Computed values

Calculations on Mg4MnSe5 [I-4] with r2SCAN+rVV10 yield a mean vibrational wavenumber of the Mg sublattice of 250 cm⁻¹, a mean vibrational wavenumber of the Mn sublattice of 163 cm⁻¹ and a mean vibrational wavenumber of the Se sublattice of 137 cm⁻¹. Calculations on Pt1 Sb1 Si1 [P2₁/c] with r2SCAN yield a mean vibrational wavenumber of the Pt sublattice of 131 cm⁻¹, a mean vibrational wavenumber of the Si sublattice of 321 cm⁻¹ and a mean vibrational wavenumber of the Sb sublattice of 148 cm⁻¹. Calculations on As1 Cu2 Li1 S4 [I-42m] with r2SCAN yield a mean vibrational wavenumber of the Li sublattice of 315 cm⁻¹, a mean vibrational wavenumber of the Cu sublattice of 116 cm⁻¹, a mean vibrational wavenumber of the As sublattice of 207 cm⁻¹ and a mean vibrational wavenumber of the S sublattice of 250 cm⁻¹. With r2SCAN, we obtain for Mg3(BO3)(OH)3 [P63/m] a mean vibrational wavenumber of the Mg sublattice of 328 cm⁻¹, a mean vibrational wavenumber of the H sublattice of 1643 cm⁻¹, a mean vibrational wavenumber of the B sublattice of 895 cm⁻¹ and a mean vibrational wavenumber of the O sublattice of 466 cm⁻¹.